First-principles data

Compound; Symmetry; Case; Theory; Energy relative to the unstrained structure [meV/atom]; ⟨σ∥⟩ (tension positive) [GPa]
SnGe8Si; Cm; +3% biaxial strain in the (001) plane, other dimensions held; SevenNet-0 (machine-learned potential); 12.60; 2.608
NbTaAsP; Imm2; biaxially strained by -1.5% in the (001) plane; MACE-MPA-0 (machine-learned potential); 9.132; -6.012